DFT results

When Pd3AgCu2Sn2 in Pm is calculated with PBE, the mean separation ⟨d⟩ between palladium and its 12 closest neighbors is 2.849 Å.
When Co4PdPtNi8 in P2/m is calculated with PBE, the mean separation ⟨d⟩ between palladium and its 12 closest neighbors is 2.624 Å and the mean separation ⟨d⟩ between platinum and its 12 closest neighbors is 2.620 Å.